First-principles data

Ga₁₀NbNi₂TaTi₂ (I4/mmm) by DFT-r2SCAN (remark: doubtful: it includes the strain energy of another functional's geometry) => formation enthalpy -0.24 eV atom⁻¹
ZrWCr4 (Pmma), on the lattice of MoWCr4 by DFT-r2SCAN => DOS within ~0.4 eV of E_F 0.919 states/eV per atom
AgAl₄ (R3̄m), uniaxial strain ∥ [11̄00]: -3.6%, transverse dimensions constant by DFT (LDA) => DOS within ~0.2 eV of E_F 0.300 states/eV per atom
Ga₅Ru₄Zn (P4/mmm) by DFT-HSE06 => incompressibility 185 GPa
Cd₄PbTe₅ (R3m) by vdW-DF-C09 => m_e* 0.15 m₀
Al₂CaP₂ (R3̄m), lattice fixed to that of CaAl₂As₂ by DFT-PBEsol => calculated minimum direct energy gap 1.053 eV
Al₄AuNi₂ (R3̄m) by DFT-PBEsol => formation enthalpy -0.39 eV atom⁻¹
Be₂Cd₃Se₄Te (R3m) by mBEEF => calculated energy band gap 0.66 eV
NbIr2Co (Ama2) by PET-OMat-S (machine-learned potential) => Debye temperature (elastic) 409.3 K
Al₆AsN₄P (P3m1) by DFT (LDA) => DOS within ~0.4 eV of E_F 0.118 states/eV per atom
MoPt3 (Pmmn) by DFT-HSE06 => formation enthalpy -0.33 eV atom⁻¹
Ag₄Au (I4/m) by r2SCAN+SOC => DOS within ~0.2 eV of E_F 0.253 states/eV per atom